Calculated properties

LiNbO2 [P6_3/mmc] was studied in r2SCAN's harmonic phonons, and in part a learned potential's expansion of a structure that it relaxed and DFT didn't, where its zero-point shift of the gap, with r2SCAN's phonons equals -261 meV, its shift of the gap at 300 K from the static crystal's, with r2SCAN's phonons equals -335 meV and its change of the gap with temperature near 300 K, with r2SCAN's phonons equals -0.482 meV/K.